a mean-field microkinetic model on rev-vdW-DF2 (worse than guessing on published processes) run on Ru-on-Ru(10-11) thermal ALD with the Ru(acac)2(CO)2 half-cycle followed by the NH3 half-cycle, doses: 10 Pa for 2 s then 100 Pa for 10 s, with 5 s purges, acac: acetylacetonate (remark: this model missed its lab check; the precursor already loosens a ligand as it lands; the model has no sink for the precursor's carbon, so any that stays limits growth; no sign that the precursor is stable; rests on which adsorbates are assumed to crowd each other; the precursor may go on decomposing, so the real window may end far lower; the film may be impure) finished: highest temperature of the ALD window (scanned from 50 to 400 °C) = 400 °C
a mean-field microkinetic model on optB88-vdW//rev-vdW-DF2 (worse than guessing on published processes) run on thermal ALD of NiSi on Ni/Si-terminated NiSi(010) (axes b < a < c) from Ni(CH2CHCH2)Cp, then SiH4, doses: 10 Pa for 2 s then 100 Pa for 10 s, with 5 s purges (remark: this model missed its lab check; growth from the precursor alone may be false; the precursor already loosens a ligand as it lands; the model has no sink for the precursor's carbon, so any that stays limits growth; no sign that the precursor is stable; saturation is unsure, as dense layers rebuild the surface) finished: highest temperature of the ALD window (scanned from 50 to 400 °C) = 50 °C